Simulation summary

pyrochlore Y2Ti2O7 (Fd-3m) by DFT (r2SCAN) => optical dielectric constant calculated with r2SCAN 5.38
Zn2Sn2Sb3P (C2) by DFT (r2SCAN) => optical dielectric constant calculated with r2SCAN 16.04